DFT results

compound	case	theory	remark	quadrupole coupling C_Q of ¹⁷O [MHz]
amorphous InGaZnO4	O atom (bonded to 1 Ga and 2 Zn; 3.50 Å from the defect) at interstitial H (charge +1; as a hydroxyl; nearest metals Ga at 2.5 Å, Zn at 2.5 Å, Zn at 2.7 Å, Ga at 2.8 Å and Ga at 3.0 Å)	LAK on r²SCAN geometries	such values missed their lab check; a learned potential made the glass; includes a lasting rearrangement of the glass	-2.69